With PBEsol, we obtain for a neutral Rb monovacancy (V_Rb) (20-fold site) in Hf2O5Rb2 [P4/mmm, No. 123] (36-atom cell, from the pure elements) a ΔE_f of 2.77 eV. Calculations on a neutral C vacancy in Nb2WCN2 [P3m1] (24-atom cell, from the pure elements) with PBEsol yield a ΔE_f of 3.25 eV. With PET-OMat-S (machine-learned potential), we obtain for a neutral W vacancy (next to 5 Ge and 5 Si) in W2MoGe2Si4 [Cm] (27-atom cell, from the pure elements) a ΔE_f of 2.46 eV. With PBE, we obtain for a neutral Ir monovacancy (V_Ir) (site 2 of 4) in AlIr [P3m1, No. 156] (under -3% of biaxial strain in the (0001) plane, 32-atom cell, Al-rich) a ΔE_f of 0.36 eV. With PET-OMat-S (machine-learned potential), we obtain for a neutral Ir monovacancy (V_Ir) in Ir2Zn11 [I-43m, No. 217] (26-atom cell, Ir-rich) a ΔE_f of 1.73 eV. With r2SCAN+D3(BJ)-ATM, we obtain for a neutral native Se interstitial (Se_i) in Al6SSe5 [Cm, No. 8] (36-atom cell, from the pure elements) (remark: doubtful: it includes the strain energy of another functional's geometry) a ΔE_f of -0.39 eV. Calculations on a neutral N monovacancy (V_N) in WC-type niobium nitride (36-atom cell, Nb-rich) with PBEsol yield a ΔE_f of 2.04 eV. With rev-vdW-DF2, we obtain for a neutral H monovacancy (V_H) in H2Mg2O3 [P-3m1, No. 164] (28-atom cell, from the pure elements) a ΔE_f of 2.71 eV. With PBE+D3, we obtain for a neutral F monovacancy (V_F) (4-fold site) in CdF4Mg [Cmmm, No. 65] (under +1.5% of biaxial strain in the (010) plane ({110} on the underlying tetragonal axes), 24-atom cell, from the pure elements) (remark: doubtful: it includes the strain energy of another functional's geometry) a ΔE_f of 5.30 eV. Calculations on a neutral Al-on-Ga antisite defect (Al_Ga) (site 1 of 2) in AlGaP2 [R3m, No. 160] (under -2.4% of biaxial strain in the (0001) plane ({111} on the underlying cubic axes), 32-atom cell, from the pure elements) with r2SCAN (remark: doubtful: it includes the strain energy of another functional's geometry) yield a ΔE_f of -0.44 eV. Calculations on a neutral Y-on-Ga antisite defect (Y_Ga) in GaN4Sc2Y [R3m, No. 160] (32-atom cell, from the pure elements) with PBEsol (remark: doubtful: it includes the strain energy of another functional's geometry) yield a ΔE_f of -2.91 eV. Calculations on a neutral Se monovacancy (V_Se) in HfReS2Se2 [P-6m2, No. 187] (24-atom cell, from the pure elements) with PET-OMat-S (machine-learned potential) (remark: doubtful: it includes the strain energy of another functional's geometry) yield a ΔE_f of 1.94 eV. Calculations on a neutral Si monovacancy (V_Si) in N8Si3Zr3 [R3, No. 146] (28-atom cell, from the pure elements) with r2SCAN (remark: doubtful: it includes the strain energy of another functional's geometry) yield a ΔE_f of 7.02 eV. Calculations on a neutral Se monovacancy (V_Se) (4-fold site) in CdCsSe3Y [Cmcm, No. 63] (36-atom cell, from the pure elements) with WC (remark: doubtful: it includes the strain energy of another functional's geometry) yield a ΔE_f of 2.49 eV. Calculations on a neutral C interstitial in Nb [Im-3m] (32-atom cell, from the pure elements) with PBEsol yield a ΔE_f of -0.94 eV. With r2SCAN, we obtain for a neutral H interstitial in alpha-AlF3 [R-3c] (32-atom cell, Al-rich) a ΔE_f of 2.79 eV. Calculations on a neutral H interstitial (H_i) in thorium hexaboride [Pm-3m, No. 221] (28-atom cell, B-rich) with PBEsol yield a ΔE_f of 1.06 eV. Calculations on a neutral Li monovacancy (V_Li) (site 1 of 2) in lithium hexafluoroferrate [P-31m, No. 162] (30-atom cell, from the pure elements) with vdW-DF-C09 yield a ΔE_f of 5.38 eV. With r2SCAN+D3(BJ), we obtain for a neutral S vacancy (site 1 of 3) in a sheet of Hf2S3Se (36-atom cell, from the pure elements) (remark: doubtful: it includes the strain energy of another functional's geometry) a ΔE_f of 4.31 eV. Calculations on a neutral S vacancy (site 4 of 4) in W3MoS8 [Imm2] (24-atom cell, from the pure elements) with PET-OMat-S+D3(BJ) (machine-learned potential) yield a ΔE_f of 3.49 eV. With PBE+D3(BJ), we obtain for a neutral H interstitial (H_i) in GeO8Sn3 [Cmmm, No. 65] (24-atom cell, from the pure elements) (remark: doubtful: it includes the strain energy of another functional's geometry) a ΔE_f of 0.31 eV. With PBEsol, we obtain for a neutral Li interstitial (Li_i) in Cu2O3Sr [Cmmm, No. 65] (36-atom cell, from the pure elements) a ΔE_f of -1.37 eV. With PBE, we obtain for a neutral Re monovacancy (V_Re) in Ag2Cl6Re [R-3, No. 148] (36-atom cell, from the pure elements) (remark: doubtful: it includes the strain energy of another functional's geometry) a ΔE_f of 1.88 eV. With r2SCAN, we obtain for a neutral Mo-on-Ru antisite defect (Mo_Ru) in MoRu [P-6m2, No. 187] (under +1.2% of biaxial strain in the (0001) plane, 36-atom cell, Mo-rich) a ΔE_f of 1.04 eV. Calculations on a neutral Ge monovacancy (V_Ge) in GeSi4Sn [P-1, No. 2] (36-atom cell, from the pure elements) with vdW-DF-cx (remark: doubtful: it includes the strain energy of another functional's geometry) yield a ΔE_f of 2.47 eV. Calculations on a neutral O monovacancy (V_O) in magnesium oxide [Fm-3m, No. 225] (32-atom cell, Mg-rich) with r2SCAN (remark: doubtful: it includes the strain energy of another functional's geometry) yield a ΔE_f of 1.44 eV. Calculations on a neutral Si monovacancy (V_Si) (site 1 of 2) in silica [P-1, No. 2] (36-atom cell, O-rich) with AM05 (remark: doubtful: it includes the strain energy of another functional's geometry) yield a ΔE_f of 7.66 eV. With PBEsol, we obtain for a neutral Br monovacancy (V_Br) in a sheet of BaBrI (36-atom cell, from the pure elements) a ΔE_f of 4.17 eV. With PET-OMat-S (machine-learned potential), we obtain for a neutral Te monovacancy (V_Te) (site 1 of 4) in MoTe4W [P-1, No. 2] (24-atom cell, from the pure elements) (remark: doubtful: it includes the strain energy of another functional's geometry) a ΔE_f of 2.98 eV. Calculations on a neutral Se monovacancy (V_Se) in a sheet of Al2SSe (36-atom cell, from the pure elements) with PBE (remark: doubtful: it includes the strain energy of another functional's geometry) yield a ΔE_f of 2.63 eV. With PBEsol, we obtain for a neutral H interstitial (H_i) in CGe3 [P3m1, No. 156] (36-atom cell, C-rich) (remark: doubtful: it includes the strain energy of another functional's geometry) a ΔE_f of -0.32 eV. Calculations on a neutral Al monovacancy (V_Al) in Al3GaMg2O8 [R-3m, No. 166] (28-atom cell, from the pure elements) with PBE (remark: doubtful: it includes the strain energy of another functional's geometry) yield a ΔE_f of 11.63 eV.